## H-adatom-decorated Mn_W in isolated 1L 2H-WSe2
r2SCAN+rVV10 results
remark: the same atoms are lower as another defect; not checked against measurements
binding energy (positive if they attract) (between neutral defects): 1.44 eV